[DFT (PBEsol)] Rb5AgSb2 in R-3m, neutral Sb vacancy, 32-atom cell, from the pure elements: E_form = 2.83 eV
[DFT (PBEsol)] tetragonal Ag1 Bi2 Sb1 Te4 in I4/mmm, #139 (remark: doubtful: the cell and its end members may not have kept one structure): ΔE_mix vs. I4/mmm AgSb3Te4 and I4/mmm AgBi3Te4 = 8.596 meV atom⁻¹